| Crystal | Case | Functional | Remark | ¹¹⁵In quadrupolar coupling constant C_Q [MHz] |
|---|---|---|---|---|
| amorphous mixed oxide of indium, gallium and zinc in the atomic proportions 2:2:1 | In atom (bonded to 6 O at 2.11 to 2.54 Å), defect-free quenched configuration #3 | HSE06 on r2SCAN geometries | such values missed their lab check, which had only other elements; a learned potential made the glass | -122 |